First-principles data

Crystal  Symmetry  System  Functional  Result
barium scandium bismuth nitride (Ba₂ScBiN₆)  P4/mmm  2 + 2 superlattice  r²SCAN+SOC  density of states within about 0.4 eV of the Fermi level 1.008 states/eV per atom
BCCr₄  P4/nbm  1 + 1 superlattice  PBEsol  density of states within about 0.4 eV of the Fermi level 0.836 states/eV per atom; shear modulus (Hill average) 188.0 GPa; Young's modulus (Hill average) 475.0 GPa; Poisson's ratio (Hill average) 0.263; longitudinal speed of sound in a polycrystal 9.021 km/s; transverse speed of sound in a polycrystal 5.112 km/s
Fe-Co-Ni compound FeCoNi₂  Pmm2  -  LDA (VWN)  density of states within about 0.4 eV of the Fermi level 0.935 states/eV per atom; spin polarisation near the Fermi level -37.71 %; largest spin moment on one atom 2.691 μB
nickel iridium silicide (NiIr₂Si₂)  P3̄m1  -  LDA (VWN)  density of states within about 0.4 eV of the Fermi level 0.456 states/eV per atom
scandium niobium carbide (ScNbC₂)  P6₃/mmc  -  PBEsol  density of states within about 0.4 eV of the Fermi level 0.258 states/eV per atom
manganese chromium boride (MnCrB₄)  P6/mmm  2 + 2 superlattice  HISS  density of states within about 0.4 eV of the Fermi level 0.135 states/eV per atom; spin polarisation near the Fermi level 21.20 %; largest spin moment on one atom 3.217 μB
hafnium indium nitride (HfInN₂)  P4/mmm  1 + 1 superlattice  rev-vdW-DF2  density of states within about 0.4 eV of the Fermi level 0.276 states/eV per atom
TiNbCo4  Pmma  2 + 2 superlattice  PBEsol  density of states within about 0.4 eV of the Fermi level 1.434 states/eV per atom; spin polarisation near the Fermi level -10.56 %; largest spin moment on one atom 0.404 μB